We ran MACE-MPA-0+D3(BJ) (machine-learned potential) on TiZr₂S₃Se₃ in No. 156 (remark: without LO-TO splitting) and found that its highest Γ-point phonon frequency is 317 cm-1.